Compound & Space group & Case & Method & Remark & Result \\
\hline
ZrNbCoSi2 & I-4m2 & - & rSCAN & - & net magnetic moment 0.42 μB per atom \\
La3Au3Bi4 & I-43d & - & HSE06 & - & calculated band gap 0.74 eV \\
K2PdNiH6 & P-3m1 & - & HSE06 & doubtful & calculated smallest direct gap 0.901 eV \\
ordered In$_{0.8}$Ga$_{0.2}$N & I$\bar{4}$, #82 & - & PBEsol & - & bulk modulus 144 GPa \\
NbSe2 & C2/m & - & PBEsol+DMFT & - & largest lasting moment of a d shell in the paramagnet 0.185 μB; largest instantaneous moment of a d shell 1.707 μB; mass enhancement of the quasiparticles 1.125 \\
NaBeBi & P4/nmm, #129 & - & r²SCAN & - & hole mass (harmonic mean over directions) 0.151 m_e \\
GdCoPb5 & P4/mmm & -1% biaxial strain in the (001) plane & HISS & - & calculated band gap 0.00 eV \\
RhPt3 & Pmmn & - & LDA & - & density of states within about 0.2 eV of the Fermi level 2.000 states/eV per atom \\
AsIn$_2$AlO$_6$ & R3, #146 & - & CHGNet 0.3.0 (machine-learned potential) & - & elastic constant C44 13.87 GPa; Poisson's ratio (Hill average) 0.341; longitudinal speed of sound in a polycrystal 4.328 km/s; transverse speed of sound in a polycrystal 2.124 km/s; elastic Debye temperature 303.9 K \\
Ni$_2$Se & Cmcm, #63 & -1% uniaxial strain along [001] & PBEsol+DMFT & - & calculated band gap 0.00 eV \\
ordered MgSb$_{0.5}$As$_{1.5}$ & Cmc2$_1$, #36 & at 2 GPa & HSE06 & - & volume 26.5 Å³ per atom \\
Hf2Mn3Fe & R-3m & - & SevenNet-l3i5 (machine-learned potential) & - & volume 14.3 Å³ per atom \\
Ca$_5$TaSb$_3$O$_{15}$ & P3m1, #156 & - & PBEsol & - & formation energy -2.39 eV per atom \\
MnOsSi$_2$ & P2$_1$, #4 & - & PBEsol+DMFT & - & largest lasting moment of a d shell in the paramagnet 0.690 μB; largest instantaneous moment of a d shell 1.955 μB; mass enhancement of the quasiparticles 1.611 \\
rock-salt ScSe & Fm-3m & -4.5% biaxial strain in the (111) plane & PBEsol & - & density of states within about 0.2 eV of the Fermi level 0.533 states/eV per atom; mean Fermi velocity 6.687 10⁵ m/s; energy relative to the unstrained cell 26.90 meV/atom; mean in-plane stress, positive in tension -5.050 GPa \\
RbPbGeO$_3$F & P$\bar{6}$m2, #187 & - & PBEsol & - & volume 19.8 Å³ per atom \\
B$_{13}$P$_2$ & R$\bar{3}$m, #166 & - & LAK & - & density of states within about 0.4 eV of the Fermi level 0.192 states/eV per atom \\
Rb2MoOCl5 & I4mm & -1% biaxial strain in the (110) plane & HSE06 & - & net magnetic moment 0.11 μB per atom \\
Ru$_2$RhNi$_2$Al$_5$ & R$\bar{3}$m, #166 & - & SevenNet-l3i5 (machine-learned potential) & without LO-TO splitting & highest zone-center phonon frequency 348 cm⁻¹ \\
Fe3Pt12Al & P4/mmm & +2.25% biaxial strain in the (001) plane, other dimensions held & HSE06 & - & net magnetic moment 0.43 μB per atom \\
Pb$_3$Fe$_2$O$_4$Cl$_2$ & I4/mmm, #139 & - & BEEF-vdW & - & density of states within about 0.4 eV of the Fermi level 0.429 states/eV per atom; spin polarisation near the Fermi level -76.99 %; largest spin moment on one atom 3.341 μB \\
Sr$_2$RhCoN & P4/mmm, #123 & - & HSE06 & - & net magnetic moment 0.38 μB per atom \\
SbB$_2$NAs$_2$ & Imm2, #44 & - & MS-B86bl & - & density of states within about 0.2 eV of the Fermi level 0.224 states/eV per atom \\
Pb$_5$SnTe$_6$ & C2/m, #12 & - & MACE-MPA-0 (machine-learned potential) & - & formation energy -0.41 eV per atom \\
strontium trisulfide & P$\bar{4}$2$_1$m, #113 & - & PBEsol & without LO-TO splitting & highest zone-center phonon frequency 450 cm⁻¹ \\
ordered In$_{0.6}$Ga$_{0.4}$P & P4/mmm, #123 & - & PBEsol & doubtful & density of states within about 0.2 eV of the Fermi level 0.348 states/eV per atom \\
Sr$_2$NiCuAs$_2$ & P$\bar{6}$m2, #187 & - & PBEsol+DMFT & - & calculated band gap 0.00 eV \\
RhCo$_7$ & Fm$\bar{3}$m, #225 & +4.5% biaxial strain in the (001) plane & WC & - & net magnetic moment 1.58 μB per atom \\
In2Ru & P4/mmm & - & OFR2 & - & density of states within about 0.4 eV of the Fermi level 0.482 states/eV per atom \\
Ag2GeSSe2 & Cmc21 & - & r²SCAN & - & volume 24.4 Å³ per atom \\
C$_2$Cl$_4$N$_3$P & Cmcm, #63 & - & PET-MAD-S 1.6+D3(BJ) (machine-learned potential) & - & lowest optical phonon at the zone centre (negative if imaginary) 28.84 cm⁻¹ \\
Mg$_3$S$_2$Se & P$\bar{4}$m2, #115 & - & PBEsol & doubtful & hole mass (harmonic mean over directions) 1.116 m_e \\